First-principles data

[r2SCAN+rVV10] film of hexagonal TaS2(0001) on orthorhombic ZrSi(001): work of separation (WoS) = 1.66 J/m^2, shortest distance across the interface = 2.36 Å, ΔΦ (TaS2 relative to ZrSi) = 2.48 eV
[r2SCAN+rVV10] In(101) on a Zr-terminated CaZrO3(010) substrate (remark: this method failed a lab check: a work of adhesion's change between two substrates): interfacial cleavage energy = 0.69 J/m^2, Wad (capped at 2γ_metal) = 0.69 J/m^2, θc = 70 deg